Computed values

Compound & Space group & Case & Theory & Result \\
\hline
MoSeTe & P3m1 & sheet, 2 layers & rev-vdW-DF2 & mean distance to the nearest neighbour 2.610 Å; height between the outermost atoms 10.26 Å; mean spacing of the layers 6.771 Å \\
Th2S3-type titanium(III) oxide (100) surface & - & 15.6 Å film & GGA-PBEsol & mean distance to the nearest neighbour 1.997 Å; distance between the film's outermost nuclei 15.00 Å; shortest distance between two atoms 1.889 Å \\